DFT results

crystal & symmetry & theory & largest lasting magnetic moment of any d shell in the paramagnetic regime [μ_B] & largest instantaneous d-shell magnetic moment [μ_B] & ratio of the quasiparticle effective mass to the band mass \\
\hline
Zr2IrCo3 & R-3m & PBEsol+DMFT & 0.255 & 1.497 & 1.375 \\